DFT results

According to r2SCAN+rVV10 on r2SCAN geometries, cleavage through a sheet of Bi on Si sites in the (100) plane of Si (Fd-3m) (1.69 Bi per nm² or 1 per 4 primitive cells of the plane, neutral cell, cut between atomic planes 1.36 Å apart) (remark: not checked against measurements) has a change in relaxed work of separation per Bi atom (bulk-to-surface segregation energy, negative if embrittling) of -2.51 eV, a relative change in relaxed cleavage energy compared with the pristine crystal of -21.2 % and a Griffith work of fracture after relaxation (both fracture surfaces together) of 2.52 J m⁻².